Relaxed structures from a DFT study of a Ga vacancy near the interface of SiO2 on GaN(1-100)

They can include metastable forms and reference structures, such as a clean host or a free molecule. Learned potentials proposed many of the starting structures, and made any amorphous part.

A periodic cell (Ga79H4N80O70Si35, charge +3), relaxed in r2SCAN:
268
Lattice="12.7344 0 0 0 10.3688 0 -0.7418 0.9081 25.2844" pbc="T T T"
N 10.887 4.709 0.374
Ga 10.921 2.751 0.528
Ga 1.402 2.811 0.626
N 1.418 4.753 0.616
N 4.579 4.851 0.608
Ga 10.942 7.935 0.595
Ga 1.402 8.041 0.555
N 10.849 9.883 0.607
N 1.486 10.025 0.561
Ga 4.621 2.905 0.716
N 7.719 4.617 0.676
Ga 7.743 8.024 0.678
Ga 4.561 8.072 0.79
N 4.63 10.025 0.823
Ga 7.72 2.708 0.868
N 7.707 9.994 0.899
N 12.521 2.131 1.349
Ga 12.527 0.22 1.426
Ga 12.486 5.393 1.404
Ga 9.355 5.393 1.475
Ga 2.963 5.517 1.532
N 12.559 7.351 1.519
Ga 6.178 5.443 1.625
N 9.354 7.325 1.612
Ga 9.369 0.197 1.687
Ga 2.98 0.27 1.657
N 2.982 2.231 1.652
N 9.43 2.151 1.71
N 2.924 7.444 1.668
N 6.167 7.382 1.681
Ga 6.156 0.278 1.819
N 6.117 2.227 1.818
Ga 9.136 2.948 3.348
Ga 3.261 2.992 3.311
N 12.512 4.956 3.293
N 12.532 9.837 3.272
N 2.989 4.841 3.417
N 9.343 4.806 3.403
Ga 12.538 7.885 3.361
Ga 9.359 7.962 3.448
N 6.158 4.818 3.489
Ga 2.941 8.025 3.493
Ga 6.164 8.025 3.509
N 2.943 10.027 3.497
N 9.376 9.958 3.516
Ga 6.168 2.877 3.591
N 6.152 9.979 3.605
Ga 1.334 5.405 4.323
Ga 10.973 5.396 4.332
Ga 1.271 10.444 4.327
Ga 11.044 10.409 4.33
Ga 4.569 5.494 4.417
Ga 7.758 5.469 4.407
N 1.37 7.375 4.42
N 4.545 7.425 4.422
N 7.767 7.4 4.417
N 10.952 7.364 4.393
Ga 4.534 0.243 4.459
Ga 7.785 0.218 4.454
N 4.534 2.214 4.461
N 7.803 2.194 4.455
N 0.39 1.921 4.733
N 11.886 1.908 4.734
N 1.354 4.797 6.19
N 4.557 4.818 6.236
N 7.764 4.806 6.231
N 10.946 4.791 6.199
Ga 10.959 7.997 6.247
N 1.346 9.986 6.214
N 10.971 9.974 6.22
Ga 4.543 2.874 6.29
Ga 7.775 2.861 6.293
Ga 1.367 8.008 6.263
Ga 4.547 8.037 6.28
Ga 7.761 8.026 6.271
N 4.54 9.99 6.274
N 7.765 9.98 6.275
Ga 1.28 2.89 6.389
Ga 11.004 2.884 6.398
N 2.921 2.205 7.12
N 6.16 2.213 7.151
N 9.378 2.199 7.162
Ga 6.165 5.447 7.169
Ga 9.352 5.438 7.173
Ga 2.954 5.451 7.152
Ga 12.516 5.451 7.186
N -0.2 7.39 7.224
N 2.951 7.399 7.207
N 6.149 7.394 7.167
N 9.368 7.385 7.164
Ga -0.209 10.596 7.23
Ga 2.938 10.612 7.167
Ga 6.151 10.621 7.17
Ga 9.371 10.605 7.164
N 12.509 2.192 7.348
Ga 2.953 2.844 8.995
Ga 6.167 2.85 9.003
N -0.222 4.808 9.02
N 2.947 4.798 8.971
N 6.169 4.8 8.992
N 9.357 4.787 9
Ga 6.145 8.021 9.022
Ga 9.372 8.023 9.012
N -0.205 9.957 9.04
N 2.947 9.98 8.997
N 6.146 9.973 8.984
N 9.362 9.981 8.99
Ga 9.347 2.84 9.057
Ga -0.234 2.856 9.133
Ga -0.182 8.011 9.103
Ga 2.952 8.031 9.08
N 1.389 2.177 9.915
N 4.561 2.188 9.86
N 7.739 2.213 9.948
Ga 4.556 5.445 9.889
Ga 1.374 5.463 9.944
N 7.763 7.364 9.867
Ga 4.553 10.6 9.91
Ga 7.741 10.626 9.889
N 10.908 2.2 10.007
Ga 7.768 5.412 9.953
Ga 10.922 5.422 9.99
N 4.55 7.396 9.983
N 10.945 7.371 9.974
Ga 1.383 10.585 9.977
Ga 10.937 10.61 9.957
N 1.404 7.406 10.102
Ga 4.558 2.848 11.677
Ga 1.381 2.873 11.695
N 1.361 4.829 11.743
N 4.556 4.801 11.683
Ga 7.771 8.031 11.667
N 4.535 9.953 11.733
N 7.725 9.978 11.678
Ga 7.712 2.836 11.832
N 7.785 4.776 11.8
N 10.905 4.796 11.829
Ga 10.951 8 11.812
N 1.39 9.927 11.807
N 10.944 9.949 11.759
Ga 10.924 2.852 11.852
Ga 4.573 8.013 11.863
Ga 1.409 7.999 12.062
N 2.964 2.213 12.548
N -0.163 2.143 12.64
N 6.242 7.33 12.624
Ga 9.318 10.583 12.631
N 6.086 2.138 12.717
N 9.318 2.146 12.684
Ga 2.986 5.408 12.679
Ga 6.146 5.378 12.666
N 9.311 7.419 12.67
Ga -0.216 10.549 12.738
Ga 6.148 10.548 12.681
Ga 2.977 10.625 12.698
Ga -0.218 5.367 12.793
Ga 9.335 5.443 12.834
N -0.247 7.318 12.932
N 3.092 7.366 13.109
H 9.319 2.416 13.671
Si 2.906 2.855 14.203
O 2.892 4.439 14.176
O 5.978 4.404 14.185
O 6.079 9.536 14.192
O 9.136 9.771 14.216
H 2.981 10.225 14.214
Si 0.041 2.745 14.284
Si 5.766 2.829 14.338
O -0.169 4.33 14.283
Si 6.362 7.963 14.28
Si 9.205 8.176 14.288
O -0.205 9.605 14.296
O 9.475 5.009 14.59
Si 12.148 8.069 14.552
O 1.52 2.267 14.796
O 4.287 2.331 14.84
Si 3.609 7.478 14.897
O 7.815 7.586 14.909
O 5.188 7.087 14.965
O 10.598 7.753 14.956
O 11.643 1.904 15.063
O 6.707 2.133 15.406
O 3.645 8.952 15.643
O 2.82 6.455 15.849
O 0.159 7.368 15.783
Si 9.369 4.696 16.171
O 7.906 4.115 16.502
Si 11.372 2.278 16.616
O 10.394 3.531 16.611
Si 7.289 2.672 16.817
O 8.266 1.446 17.116
O 0.055 2.707 17.246
O 9.614 5.882 17.232
Si 3.879 9.209 17.272
O 10.793 1.019 17.433
Si 0.086 7.602 17.405
Si 2.775 6.432 17.49
O 0.374 9.188 17.567
O 2.766 10.328 17.624
O 3.632 7.741 17.926
O 6.303 2.924 18.049
O 1.244 6.616 17.968
O 5.273 9.673 17.973
Si 9.361 1.047 18.194
O 3.421 5.12 18.167
O 11.466 7.304 18.207
Si 1.416 10.016 18.471
Si 10.11 6.531 18.624
Si 0.428 2.525 18.81
O 9.039 9.985 18.785
O 0.814 0.989 19.089
O 1.621 3.507 19.133
O 8.918 7.476 19.156
O 9.376 2.209 19.325
O 4.131 2.781 19.317
Si 3.105 4.018 19.328
Si 5.716 2.55 19.498
O 1.822 9.013 19.649
Si 5.625 9.853 19.58
O 11.913 2.949 19.719
Si 8.539 8.88 19.831
O 6.036 1.02 19.855
O 10.431 5.565 19.91
O 6.925 8.974 20.023
Si 10.579 2.377 20.4
O 4.306 9.54 20.494
O 6.334 3.442 20.715
O 3.192 4.628 20.816
O 3.271 7.202 20.847
Si 2.91 8.757 20.789
O 10.905 0.894 20.927
O 8.16 5.314 21.16
O 5.495 5.879 21.222
O 9.406 9.086 21.21
Si 9.76 5.048 21.294
O 10.077 3.467 21.48
Si 6.673 4.799 21.513
Si 3.889 5.89 21.488
O 12.054 8.963 21.748
Si 10.71 9.893 21.751
O 2.07 9.12 22.12
O 10.35 5.745 22.679
Si 0.585 9.269 22.741
O 3.493 5.82 23.081
O 0.328 10.86 23.083
O 6.665 4.689 23.155
O 10.549 10.416 23.279
O 8.211 11 23.798
O 2.658 11.22 23.817
O 8.267 6.627 23.93
O 5.442 11.043 23.884
Si 9.876 6.473 24.04
O 5.635 6.864 24.147
O 0.555 8.411 24.12
Si 9.743 1.019 24.233
Si 1.127 1.274 24.208
Si 6.893 5.875 24.209
O 10.025 2.6 24.32
O 0.886 2.852 24.324
Si 4.04 6.653 24.328
O 10.445 7.928 24.324
Si 6.875 1.146 24.517
Si 4.046 1.282 24.472
O 4.102 2.88 24.506
O 3.456 8.12 24.52
H 7.063 8.743 24.456
O 6.985 2.724 24.627
H 0.708 6.001 24.933

A periodic cell (Ga79H4N80O70Si35, charge +3), relaxed in r2SCAN:
268
Lattice="12.7344 0 0 0 10.3688 0 -0.7418 0.9081 25.2844" pbc="T T T"
N 10.937 4.691 0.413
N 1.506 4.792 0.549
Ga 1.623 2.877 0.562
N 4.636 4.874 0.622
Ga 1.437 8.058 0.595
N 1.485 10.068 0.614
Ga 10.932 2.783 0.691
N 7.771 4.62 0.724
Ga 10.97 7.922 0.658
Ga 7.78 8.044 0.662
N 10.927 9.887 0.715
Ga 4.731 2.932 0.762
Ga 4.61 8.098 0.777
N 4.681 10.049 0.805
N 7.76 10.015 0.91
Ga 7.833 2.734 1.056
Ga 12.551 5.402 1.27
Ga 9.376 5.379 1.548
Ga 3.049 5.547 1.546
Ga 12.581 0.221 1.551
N 3.086 2.259 1.618
Ga 6.225 5.465 1.639
N 9.378 7.318 1.633
N 12.589 7.313 1.612
Ga 9.393 0.206 1.75
Ga 3.048 0.299 1.656
N 6.209 7.405 1.674
N 2.965 7.471 1.66
Ga 6.198 0.28 1.833
N 6.178 2.219 1.849
N 0.011 2.343 1.849
N 9.533 2.153 1.862
N 0.358 3.006 3.032
N 0.128 4.299 3.117
Ga 3.09 2.924 3.392
N 9.39 4.727 3.431
N 3.023 4.844 3.385
Ga 12.523 7.976 3.426
N 12.461 9.976 3.396
N 6.166 4.814 3.482
Ga 2.949 8.049 3.488
Ga 6.168 8.02 3.515
Ga 9.325 7.982 3.459
N 9.326 9.931 3.549
N 2.934 10.032 3.476
Ga 6.174 2.867 3.618
N 6.136 9.966 3.605
Ga 9.501 2.743 3.708
N 1.144 2.369 3.992
Ga 1.295 0.252 4.298
Ga 10.896 0.22 4.425
N 4.513 2.217 4.441
Ga 1.453 5.405 4.357
Ga 7.743 5.417 4.414
Ga 4.586 5.484 4.408
N 1.347 7.348 4.382
N 4.539 7.42 4.411
N 7.765 7.361 4.422
N 10.953 7.368 4.397
Ga 7.735 0.236 4.485
Ga 4.527 0.255 4.458
N 7.773 2.19 4.472
Ga 10.708 5.502 4.517
N 1.329 10.026 6.14
Ga 10.825 2.776 6.158
Ga 1.279 2.91 6.241
N 1.339 4.817 6.171
N 4.536 4.814 6.221
N 7.74 4.784 6.239
N 10.916 4.753 6.215
Ga 1.35 8.035 6.236
N 10.911 9.978 6.235
Ga 7.715 2.829 6.304
Ga 4.516 2.865 6.272
Ga 4.532 8.038 6.273
Ga 7.733 8.011 6.278
Ga 10.931 8.028 6.279
N 4.512 9.986 6.259
N 7.724 9.957 6.285
N 2.869 2.214 7.062
N 12.444 2.198 7.053
Ga 2.912 10.621 7.148
N 6.104 2.2 7.159
N 9.304 2.187 7.197
Ga 6.138 5.437 7.176
Ga 9.3 5.418 7.216
Ga 2.948 5.464 7.153
Ga 12.493 5.451 7.166
N 2.923 7.41 7.176
N 6.123 7.383 7.164
N 9.347 7.366 7.159
N 12.521 7.398 7.187
Ga 6.112 10.61 7.183
Ga 9.307 10.604 7.198
Ga 12.501 10.61 7.159
N 2.922 4.797 8.949
Ga 2.913 2.843 8.958
Ga 6.125 2.841 9.01
Ga 12.454 2.841 8.97
N -0.251 4.793 8.968
N 6.14 4.792 8.991
N 9.323 4.778 9.015
Ga 6.112 8.017 9.027
Ga 9.342 8.013 9.02
N -0.235 9.973 8.968
N 2.914 9.982 8.961
N 6.109 9.965 8.984
N 9.32 9.964 8.999
Ga 9.303 2.83 9.053
Ga -0.201 8.024 9.08
Ga 2.925 8.036 9.068
N 1.318 2.18 9.821
N 4.51 2.184 9.839
N 10.904 2.195 9.927
Ga 4.527 5.441 9.891
Ga 1.342 5.458 9.917
N 7.734 7.352 9.86
N 10.932 7.365 9.948
Ga 1.346 10.583 9.944
Ga 4.51 10.591 9.915
Ga 7.699 10.619 9.898
Ga 10.915 10.604 9.926
N 7.699 2.206 9.951
Ga 7.73 5.403 9.97
Ga 10.903 5.414 9.975
N 4.514 7.39 9.971
N 1.373 7.401 10.067
Ga 1.337 2.863 11.634
Ga 4.513 2.837 11.669
N 1.329 4.824 11.706
N 4.528 4.793 11.675
Ga 7.745 8.025 11.664
N 10.92 9.946 11.723
N 4.494 9.951 11.719
N 7.691 9.969 11.679
Ga 7.676 2.827 11.837
Ga 10.913 2.844 11.793
N 7.755 4.767 11.806
N 10.88 4.789 11.802
Ga 10.934 7.998 11.795
N 1.351 9.928 11.75
Ga 4.54 8.017 11.865
Ga 1.388 8.011 12.048
N 2.91 2.214 12.504
N -0.196 2.139 12.607
N 9.308 2.139 12.639
N 6.218 7.322 12.606
Ga 9.295 10.574 12.608
N 6.052 2.127 12.713
Ga 2.95 5.406 12.664
Ga 6.111 5.368 12.674
N 9.296 7.412 12.651
Ga -0.233 10.542 12.707
Ga 6.098 10.535 12.676
Ga 2.927 10.607 12.728
Ga -0.24 5.365 12.764
Ga 9.314 5.432 12.831
N -0.268 7.316 12.91
N 3.065 7.359 13.11
H 9.342 2.414 13.625
Si 2.859 2.846 14.162
O 2.848 4.433 14.152
O 5.959 4.386 14.186
O 6.055 9.521 14.187
O 9.134 9.764 14.197
H 2.851 10.248 14.197
Si 0.003 2.751 14.253
Si 5.726 2.813 14.338
O -0.208 4.334 14.252
Si 6.342 7.951 14.265
Si 9.193 8.168 14.271
O -0.247 9.606 14.27
Si 12.13 8.067 14.533
O 9.457 5.015 14.59
O 1.474 2.273 14.771
O 4.238 2.325 14.805
O 5.181 7.049 14.936
Si 3.606 7.465 14.918
O 7.801 7.581 14.888
O 10.583 7.739 14.945
O 11.609 1.928 15.058
O 6.646 2.112 15.429
O 3.674 8.903 15.699
O 0.156 7.372 15.762
O 2.833 6.424 15.869
Si 9.338 4.702 16.17
O 7.885 4.095 16.488
Si 11.353 2.299 16.613
O 10.384 3.56 16.632
Si 7.254 2.666 16.821
O 8.226 1.442 17.159
O 9.55 5.89 17.245
O 0.034 2.712 17.262
Si 3.888 9.157 17.309
O 10.766 1.039 17.43
Si 0.086 7.576 17.387
Si 2.77 6.402 17.507
O 0.393 9.154 17.583
O 2.791 10.291 17.679
O 1.226 6.574 17.956
O 3.611 7.704 17.988
O 5.287 9.615 18.016
O 6.281 2.936 18.066
Si 9.349 1.058 18.213
O 3.41 5.089 18.194
O 11.459 7.278 18.182
Si 1.423 9.987 18.492
Si 10.099 6.528 18.618
Si 0.418 2.501 18.817
O 9.062 10.001 18.842
O 0.791 0.96 19.082
O 1.621 3.465 19.163
O 8.947 7.491 19.208
O 9.383 2.207 19.362
O 4.133 2.771 19.383
Si 3.096 3.998 19.359
Si 5.722 2.542 19.517
Si 5.636 9.837 19.61
O 1.806 9.012 19.706
O 11.921 2.924 19.757
O 6.045 1.01 19.865
O 10.431 5.55 19.904
Si 8.558 8.892 19.88
O 6.945 8.978 20.079
Si 10.581 2.376 20.437
O 4.317 9.536 20.535
O 6.364 3.426 20.735
O 3.168 4.627 20.846
Si 2.918 8.755 20.82
O 3.279 7.201 20.887
O 10.895 0.914 21.029
O 8.171 5.326 21.188
O 5.498 5.857 21.237
Si 9.77 5.052 21.294
O 9.414 9.097 21.278
O 10.082 3.474 21.518
Si 6.686 4.789 21.526
Si 3.893 5.879 21.505
O 12.064 8.96 21.801
Si 10.721 9.896 21.82
O 2.096 9.114 22.172
O 10.381 5.757 22.682
Si 0.609 9.261 22.775
O 3.527 5.816 23.11
O 0.357 10.855 23.112
O 6.687 4.671 23.171
O 10.604 10.388 23.378
O 2.673 0.951 23.861
O 5.531 11.171 23.898
O 8.335 11.161 23.867
Si 9.907 6.457 24.049
O 8.306 6.599 23.972
Si 1.121 1.289 24.234
Si 6.932 5.834 24.244
O 5.696 6.853 24.177
O 0.566 8.423 24.172
Si 9.878 1.05 24.337
O 0.736 2.846 24.344
Si 4.097 6.66 24.337
O 10.51 7.885 24.406
H 7.143 8.782 24.439
Si 4.1 1.355 24.474
O 10.371 2.585 24.548
O 4.147 2.952 24.51
O 3.516 8.132 24.516
Si 6.962 1.257 24.565
O 7.124 2.822 24.76
H 0.821 6.048 24.869

A periodic cell (Ga79H4N80O70Si35, charge +3), relaxed in r2SCAN:
268
Lattice="12.7344 0 0 0 10.3688 0 -0.7418 0.9081 25.2844" pbc="T T T"
N 10.808 4.678 0.335
Ga 10.704 2.758 0.471
Ga 10.912 7.937 0.642
Ga 1.374 8.047 0.614
N 7.671 4.633 0.667
N 1.375 4.757 0.686
N 4.523 4.852 0.671
Ga 7.69 8.042 0.657
N 10.839 9.898 0.678
N 1.39 10.063 0.687
Ga 4.523 8.068 0.791
N 4.575 10.025 0.843
Ga 7.62 2.727 0.883
Ga 1.372 2.848 0.858
Ga 4.525 2.912 0.885
N 7.652 10.009 0.886
Ga 12.396 5.401 1.261
Ga 9.272 5.401 1.487
Ga 12.466 0.206 1.577
Ga 2.947 5.51 1.624
Ga 6.142 5.451 1.638
N 9.312 7.336 1.595
N 12.521 7.309 1.612
Ga 9.292 0.21 1.696
Ga 2.959 0.275 1.728
N 9.32 2.161 1.663
N 2.891 7.442 1.704
N 6.136 7.389 1.678
Ga 6.113 0.271 1.839
N 2.904 2.229 1.819
N 6.066 2.211 1.853
N 12.332 2.311 1.873
N 11.95 2.978 3.043
N 12.147 4.276 3.108
Ga 9.266 2.877 3.411
N 9.305 4.796 3.37
Ga 9.361 7.971 3.44
Ga 12.563 7.962 3.431
N 12.611 9.958 3.412
N 2.963 4.766 3.46
N 6.161 4.806 3.483
Ga 2.982 8.05 3.517
Ga 6.17 8.011 3.517
N 3.004 9.996 3.537
N 9.395 9.954 3.505
Ga 6.15 2.86 3.617
N 6.176 9.957 3.611
Ga 2.901 2.779 3.677
N 11.189 2.331 4.009
Ga 11.033 0.204 4.31
Ga 1.431 0.274 4.429
N 7.818 2.188 4.436
Ga 4.601 5.438 4.428
Ga 10.869 5.372 4.351
Ga 7.749 5.454 4.399
N 10.985 7.314 4.352
N 1.382 7.383 4.437
N 4.557 7.381 4.431
N 7.784 7.389 4.408
Ga 7.798 0.221 4.458
Ga 4.593 0.25 4.498
N 4.572 2.2 4.496
Ga 1.638 5.523 4.544
Ga 1.484 2.771 6.149
N 1.399 4.745 6.219
N 4.596 4.792 6.249
N 7.797 4.796 6.217
N 10.975 4.802 6.174
Ga 10.988 8.012 6.216
N 1.421 9.987 6.232
N 10.999 10.005 6.152
Ga 4.62 2.837 6.318
Ga 7.814 2.846 6.272
Ga 11.03 2.896 6.258
Ga 1.409 8.04 6.304
Ga 4.586 8.014 6.291
Ga 7.786 8.021 6.266
N 4.592 9.959 6.291
N 7.802 9.97 6.267
N -0.136 2.19 7.057
N 9.447 2.201 7.098
N 9.408 7.389 7.134
Ga 9.408 10.607 7.145
N 3.015 2.186 7.165
N 6.233 2.194 7.167
Ga -0.183 5.443 7.167
Ga 3.024 5.426 7.208
Ga 6.206 5.432 7.179
Ga 9.373 5.443 7.167
N -0.175 7.389 7.188
N 2.984 7.375 7.207
N 6.188 7.377 7.167
Ga -0.17 10.601 7.162
Ga 3.015 10.605 7.209
Ga 6.2 10.604 7.188
Ga -0.167 2.835 8.972
Ga 3.004 2.828 9.002
Ga 6.214 2.836 9.015
Ga 9.396 2.835 9.014
N -0.187 4.787 8.97
N 2.991 4.782 8.995
N 6.207 4.788 8.992
N 9.392 4.782 8.974
Ga 6.18 8.013 9.03
Ga 9.409 8.021 8.997
N -0.17 9.966 8.971
N 2.995 9.959 9.007
N 6.187 9.96 8.989
N 9.4 9.977 8.96
Ga -0.148 8.017 9.082
Ga 2.993 8.018 9.096
N 1.402 2.166 9.847
N 4.612 2.176 9.866
N 7.803 2.204 9.928
N 10.987 2.197 9.901
Ga 4.603 5.436 9.909
Ga 7.806 5.403 9.949
Ga 1.4 5.452 9.932
N 7.808 7.354 9.852
N 10.986 7.362 9.943
Ga 4.595 10.584 9.937
Ga 7.784 10.617 9.884
Ga 10.984 10.604 9.918
Ga 10.962 5.41 9.962
N 4.589 7.382 9.985
Ga 1.414 10.569 9.957
N 1.428 7.394 10.076
Ga 1.404 2.858 11.65
Ga 4.586 2.835 11.683
N 1.387 4.818 11.719
N 4.592 4.79 11.69
Ga 7.808 8.025 11.658
N 4.566 9.947 11.739
N 10.982 9.944 11.715
N 7.762 9.97 11.669
Ga 7.753 2.826 11.821
Ga 10.982 2.841 11.777
N 7.816 4.765 11.783
N 10.938 4.785 11.791
Ga 10.991 7.994 11.789
N 1.414 9.921 11.763
Ga 4.605 8.015 11.877
Ga 1.446 8.005 12.056
N 2.977 2.211 12.515
N -0.135 2.134 12.607
N 9.379 2.137 12.628
N 6.285 7.323 12.611
N 9.354 7.406 12.648
Ga 9.363 10.572 12.606
N 6.13 2.129 12.71
Ga 3.013 5.405 12.673
Ga 6.182 5.37 12.669
Ga -0.174 10.537 12.708
Ga 6.174 10.537 12.681
Ga 2.993 10.604 12.738
Ga -0.186 5.358 12.766
Ga 9.367 5.427 12.814
N -0.214 7.308 12.908
N 3.124 7.359 13.114
H 9.415 2.423 13.611
Si 2.917 2.847 14.171
O 2.898 4.434 14.161
O 6.021 4.394 14.183
O 6.126 9.524 14.192
O 9.199 9.757 14.192
H 2.91 10.251 14.208
Si 0.054 2.743 14.256
Si 5.79 2.822 14.328
O -0.18 4.324 14.255
Si 6.402 7.952 14.271
Si 9.249 8.162 14.268
O -0.201 9.597 14.268
Si 12.18 8.058 14.528
O 9.427 4.974 14.567
O 1.528 2.278 14.779
O 4.303 2.333 14.804
O 5.234 7.061 14.942
Si 3.657 7.469 14.922
O 7.86 7.579 14.893
O 10.635 7.72 14.94
O 11.664 1.896 15.043
O 6.707 2.12 15.415
O 3.71 8.905 15.71
O 0.204 7.363 15.757
O 2.876 6.428 15.867
Si 9.331 4.674 16.149
O 7.879 4.107 16.545
Si 11.345 2.258 16.587
O 10.355 3.5 16.571
Si 7.244 2.668 16.838
O 8.186 1.427 17.189
O 9.606 5.873 17.193
O -0.008 2.693 17.285
Si 3.9 9.156 17.322
O 10.74 0.992 17.38
Si 0.11 7.57 17.381
Si 2.794 6.401 17.503
O 0.408 9.148 17.578
O 2.797 10.286 17.69
O 6.222 2.923 18.048
O 1.249 6.568 17.952
O 3.63 7.7 18.001
O 5.293 9.627 18.026
Si 9.346 1.058 18.201
O 3.427 5.081 18.181
O 11.474 7.282 18.164
Si 1.429 9.976 18.502
Si 10.102 6.537 18.57
Si 0.405 2.484 18.831
O 9.059 10.024 18.87
O 0.785 0.944 19.094
O 1.619 3.453 19.113
O 8.922 7.5 19.107
O 9.415 2.247 19.302
O 4.118 2.797 19.449
Si 3.074 4.014 19.356
Si 5.706 2.55 19.522
Si 5.632 9.849 19.621
O 1.812 8.993 19.709
O 11.943 2.906 19.819
Si 8.544 8.87 19.847
O 6.045 1.021 19.877
O 10.405 5.578 19.873
O 6.935 8.972 20.076
Si 10.555 2.4 20.437
O 4.309 9.561 20.543
O 6.371 3.441 20.722
O 3.058 4.697 20.819
Si 2.896 8.823 20.869
O 10.787 0.933 21.055
O 8.112 5.39 21.114
O 3.232 7.276 21.061
Si 9.706 5.09 21.246
O 5.413 5.843 21.24
O 9.417 9.018 21.238
O 10.015 3.515 21.478
Si 6.647 4.821 21.496
Si 3.814 5.889 21.547
O 12.066 9.028 21.782
Si 10.674 9.882 21.796
O 2.059 9.314 22.172
O 10.28 5.795 22.645
Si 0.569 9.375 22.792
O 6.699 4.726 23.141
O 3.444 5.736 23.148
O 0.218 10.944 23.184
O 10.48 10.31 23.36
O 8.193 11.069 23.845
O 2.516 1.031 23.932
O 5.356 11.127 23.9
Si 9.816 6.495 24.01
O 8.215 6.711 23.953
Si 6.852 5.907 24.206
O 5.566 6.856 24.157
O 0.539 8.501 24.166
Si 9.743 0.995 24.276
Si 0.971 1.351 24.34
O 10.174 2.551 24.365
Si 3.976 6.616 24.368
O 10.495 7.874 24.412
H 6.988 8.779 24.433
Si 6.816 1.197 24.517
Si 3.965 1.361 24.527
O 3.388 8.087 24.543
O 6.938 2.772 24.618
O 0.539 2.884 24.572
O 4.031 2.954 24.625
H 0.731 5.904 24.977
